1. Tl2CuFeF6 (space group Fm-3m, No. 225): r2SCAN+rVV10 largest atomic moment 3.90 μB, magnetisation 0.41 T, lead of parallel spins over the best other order 1465 meV per magnetic atom
2. NaTlCr2Cl6 (space group R3, No. 146): r2SCAN+rVV10 largest atomic moment 3.52 μB, magnetisation 0.41 T, size of the spin polarisation at Fermi level 100 %, lead of parallel spins over the best other order 45.8 meV per magnetic atom
3. MnV4N5 (space group Cm): DFT (r2SCAN) largest atomic moment 3.05 μB, magnetisation 0.00 T, size of the spin polarisation at Fermi level 0.0 %, lead of parallel spins over the best other order -92 meV per magnetic atom
4. Na11HgMo4F22 (space group P-1, No. 2): r2SCAN+U largest atomic moment 1.96 μB, magnetisation 0.00 T, lead of parallel spins over the best other order -56.8 meV per magnetic atom
5. EuOCl (space group R-3m): r2SCAN+rVV10 (remark: the magnetic order is undecided) largest atomic moment 5.97 μB, magnetisation 1.16 T, lead of parallel spins over the best other order 0.0 meV per magnetic atom
6. NaNiGaF6 (space group R3, No. 146): r2SCAN+U largest atomic moment 1.76 μB, magnetisation 0.00 T, lead of parallel spins over the best other order -2.1 meV per magnetic atom
7. Mo2Mn4ZnAl (space group R-3m, No. 166): DFT (PBE) largest atomic moment 1.15 μB, magnetisation 0.34 T, size of the spin polarisation at Fermi level 89 %, lead of parallel spins over the best other order 15 meV per magnetic atom
8. CsMo2Cl7 (space group P21/m, No. 11): DFT (r2SCAN) largest atomic moment 1.97 μB, magnetisation 0.24 T